PbLa$_{2}$Se$_{3}$ (space group #164) was studied in PBEsol, where its ΔH$_{f}$ equals -1.48 eV per atom.
Ir$_{4}$PtNi (space group #6) was studied in r²SCAN, where its total magnetic moment per atom equals 0.37 Bohr magnetons per atom.
Within r2SCAN+SOC, PuIn$_{3}$ (space group #221) (remark: not the ground state; doubtful) is found to have a total magnetic moment per atom of 1.29 Bohr magnetons per atom.
Co3PtAl4 (space group Pmmm) was studied in HSE06 (remark: doubtful: a missing or small moment may come from starting with too little spin, or none), where its mean atomic volume equals 12.0 Å3/atom.
CsHg (space group #2) was studied in HISS+SOC, where its near-Fermi-level density of states (DOS, window half-width ≈ 0.2 eV) equals 0.621 states/eV per atom.
Within r²SCAN, PtAu$_{5}$ (space group #189) (ε_[1$\bar{1}$00] = -1%, uniaxial) is found to have a near-Fermi-level density of states (DOS, window half-width ≈ 0.2 eV) of 0.310 states/eV per atom and a tension-positive uniaxial stress of -1.553 GPa.
Ge7Si6C (space group R3m) (at 4 GPa) was studied in GFN1-xTB (tight binding), where its near-Fermi-level density of states (DOS, window half-width ≈ 0.4 eV) equals 0.100 states/eV per atom.
MgBeZn4Se6 (space group P3m1) was studied in SevenNet-0 (machine-learned potential), where its minimum optical phonon frequency ω$_{min}$ at the Γ point (imaginary modes negative) equals 31.50 cm⁻¹.
C$_{7}$H$_{3}$F$_{2}$P (space group #11) was studied in r2SCAN+D3(BJ), where its mass density equals 1.534 g/cm3, its mean nearest-neighbor separation equals 1.248 Å, its unit cell dimension a equals 3.846 Å, its b-axis length equals 7.652 Å, its lattice parameter c equals 11.48 Å and its β angle of the conventional unit cell equals 90.16 °.
LiNbIrAl (space group #111) was studied in PBEsol, where its incompressibility equals 169 GPa.
YTi$_{2}$As$_{3}$ (space group #139) was studied in MS-B86bl, where its near-Fermi-level density of states (DOS, window half-width ≈ 0.2 eV) equals 0.736 states/eV per atom.
Au$_{3}$NbTe$_{4}$ (space group #46) was studied in revTPSS, where its near-Fermi-level density of states (DOS, window half-width ≈ 0.4 eV) equals 0.481 states/eV per atom.